DFT (r2SCAN) predicts that In₆Ga₃BP₄As₆ (C2) has a formation energy per atom of -0.30 eV atom⁻¹.
r2SCAN+D3(BJ) predicts that the (100) surface of Ba3Au4 (Immm) (10.9 Å film) has a work function Φ of 2.89 eV.
DFT (PBEsol) gives Mn12Al23Tl (Amm2) (remark: not the ground state) a density of states within about 0.4 eV of the Fermi energy of 0.544 states/eV per atom, a near-EF spin polarization of -31.36 % and a largest local magnetic moment (spin contribution) of 1.942 μB.
HISS gives neutral interstitial Pt in Zr₆PtGe₂ (P31m) (27-atom cell) a density of states within about 0.4 eV of the Fermi energy of 0.581 states/eV per atom.
HISS predicts that the (1 0 0) surface plane of In₂Ga₃P₄As (Imm2) (8.0 Å film) has a theoretical Eg^dir of 2.351 eV.
DFT (PBEsol) predicts that RbAgInCl₆ (C2) (remark: without LO-TO splitting) has an ω_max(Γ) of 282 cm^-1.
DFT (r2SCAN) predicts that the (0 1 0) surface plane of Sc₃P (Pnma) (4.1 Å film) has a work function Φ of 3.11 eV.
HSE03 gives the (112̄0) surface plane of AuCu₂InSn₄ (P3̄m1) (10.8 Å film) a theoretical band gap of 0.00 eV.
r2SCAN+rVV10 predicts that Ba2Zr3O8 (C2/m) has a volume per atom of 16.5 Å³/atom.
PBEsol+D3 predicts that a neutral missing Zn atom (site 6 of 7) in MgZn₇O₈ (Cm) (32-atom cell, from the pure elements) (remark: doubtful: it includes the strain energy of another functional's geometry) has an E_f of 6.25 eV.
HSEsol gives the (110) surface of TaNb4CN4 (I4mm) (8.8 Å film) a work function Φ of 3.14 eV.
PET-OMat-S (machine-learned potential) predicts that Mn₄InCo₇Si₄ (Immm) (close pair) has an energy of the pair relative to the two isolated defects of -0.554 eV.
DFT (PBEsol) gives Co substituting for Ir in Ir₂S₃ (Pbcn) (1 in 16) an energy of substitution of -0.01 eV.
hybrid DFT (HSE06) gives Cd substituting for Sn in PdAuSn₄ (P4/mmm) (25% Cd) a density of states within about 0.4 eV of the Fermi energy of 0.312 states/eV per atom.
MS-PBEl predicts that W substituting for Pt (4-fold site) in Pt₂Si (P31m) (1 in 18) has a density of states within about 0.4 eV of the Fermi energy of 0.351 states/eV per atom.
DFT (r2SCAN) gives Ga6P2AsSb3 (P1) a lattice constant a of 4.107 angstrom, a lattice parameter b of 6.778 angstrom and a lattice constant c of 10.85 angstrom.